{"compound": "Ru (0001), bare", "system": "reaction Hf(NMe2)4 → Hf(NMe2)3* + NMe2* (Hf(NMe2)4 = tetrakis(dimethylamido)hafnium) at a full inhibitor layer of 1-hexene (bound by BuCHCH2 → C6H11* + ½ H2; 4.4 per nm²), simulation cell cross-section 1.57 nm²", "method": "rev-vdW-DF2//r2SCAN+rVV10", "remark": "not checked against measurements; from a constrained structure, not a true saddle", "transition-state energy (relative to the separated reactants) [eV]": 4.17, "activation barrier (from the adsorbed state) [eV]": 4.75, "shift of the transition-state energy by the inhibitor (inhibited less uninhibited surface, each at its best site) [eV]": 6.73}
{"compound": "clean TiN(100)", "system": "reaction Mo(CO)6 → Mo(CO)5* + CO* at a full inhibitor layer of 1,3-dimethylimidazol-2-ylidene (bound by IMe → C5H7N2* + ½ H2; 3.4 per nm²), simulation cell cross-section 1.78 nm²", "method": "rev-vdW-DF2//r2SCAN+rVV10", "remark": "not checked against measurements; an unconfirmed saddle; its electronic state is in doubt", "transition-state energy (relative to the separated reactants) [eV]": -0.01, "shift of the transition-state energy by the inhibitor (inhibited less uninhibited surface, each at its best site) [eV]": 0.57}
{"compound": "Co (0001), bare", "system": "reaction CoCp(CO)2 → Co(C5H5)(CO)* + CO* (CoCp(CO)2 = dicarbonyl(cyclopentadienyl)cobalt) at a full inhibitor layer of acetylacetone (enol) (bound by Hacac → C5H7O2* + ½ H2; 2.7 per nm²), less one molecule per cell,, simulation cell cross-section 1.47 nm²", "method": "r2SCAN+rVV10", "remark": "not checked against measurements; from a constrained structure, not a true saddle", "transition-state energy (relative to the separated reactants) [eV]": -1.85, "activation barrier (from the adsorbed state) [eV]": 0.43, "shift of the transition-state energy by the inhibitor (inhibited less uninhibited surface, each at its best site) [eV]": 0.67}
{"compound": "SiOCH model surface of methylated a-SiO₂ (2.8 Si-CH₃/nm², 1.4 OH/nm²)", "system": "reaction O-H* + CoCp(CO)2 → O-Co(CO)2* + CpH (CoCp(CO)2 = dicarbonyl(cyclopentadienyl)cobalt) at a full inhibitor layer of acetic acid (bound by AcOH + OH* → C2H3O2* + H2O; 0.7 per nm²), simulation cell cross-section 1.45 nm²", "method": "rev-vdW-DF2//r2SCAN+rVV10", "remark": "not checked against measurements; one patch of a glass that a learned potential made; the slab may have a lower form", "transition-state energy (relative to the separated reactants) [eV]": 1.84, "activation barrier (from the adsorbed state) [eV]": 2.42, "shift of the transition-state energy by the inhibitor (inhibited less uninhibited surface, each at its best site) [eV]": 0.71, "reaction energy (from the separated reactants to the adsorbed products) [eV]": 1.11, "reaction energy (from the separated reactants to the separated products) [eV]": 2.07}
{"compound": "bare W(110)", "system": "reaction [C3H2N2]H* + Hf(NMe2)4 → [C3H2N2]Hf(NMe2)3* + HNMe2 (Hf(NMe2)4 = tetrakis(dimethylamido)hafnium) at a full inhibitor layer of imidazole (bound by imidazole → C3H3N2* + ½ H2; 6.1 per nm²), less one molecule per cell,, 1.48 nm² cell", "method": "rev-vdW-DF2//r2SCAN+rVV10", "remark": "not checked against measurements", "transition-state energy (relative to the separated reactants) [eV]": 0.41, "activation barrier (from the adsorbed state) [eV]": 1.43, "reaction energy (from the separated reactants to the adsorbed products) [eV]": 0.07, "reaction energy (from the separated reactants to the separated products) [eV]": -0.12}
{"compound": "Cu (110), bare", "system": "reaction MoCl5 → MoCl5* (between the inhibitors) at a full inhibitor layer of aniline (bound by aniline → C6H6N* + ½ H2; 3.7 per nm²), simulation cell cross-section 1.08 nm²", "method": "r2SCAN+rVV10", "remark": "not checked against measurements; the top may be a constrained point on the way into the layer", "transition-state energy (relative to the separated reactants) [eV]": -1.22}
{"compound": "amorphous HfO₂ surface with 6.7 F atoms per nm²", "system": "reaction Ru(tmm)(CO)3 → Ru(tmm)(CO)2* + CO (Ru(tmm)(CO)3 = tricarbonyl(trimethylenemethane)ruthenium) at a full inhibitor layer of butanethiol (bound by BuSH + F* → C4H9S* + HF; 4.2 per nm²), simulation cell cross-section 1.19 nm²", "method": "ωB97M-V//r2SCAN+rVV10", "remark": "not checked against measurements; a higher saddle may lie on the way; a surface atom is drawn up, over an unknown barrier; an unconfirmed saddle; one patch of a glass that a learned potential made; the slab has a lower form", "transition-state energy (relative to the separated reactants) [eV]": 2.31, "activation barrier (from the adsorbed state) [eV]": 3.07, "shift of the transition-state energy by the inhibitor (inhibited less uninhibited surface, each at its best site) [eV]": 1.56}
{"compound": "Mo (110), bare", "system": "reaction Mo(CO)6 → Mo(CO)5* + CO* at a full inhibitor layer of (dimethylamino)dimethyl(octyl)silane (bound by SiMe2(nOct)(NMe2) → SiC12H28N* + ½ H2; 2.6 per nm²), simulation cell cross-section 1.54 nm²", "method": "rev-vdW-DF2//r2SCAN+rVV10", "remark": "not checked against measurements; other bonds change too; the inhibitors move aside, over an unknown barrier; the top may be a constrained point on the way into the layer", "transition-state energy (relative to the separated reactants) [eV]": 3.00, "shift of the transition-state energy by the inhibitor (inhibited less uninhibited surface, each at its best site) [eV]": 7.63}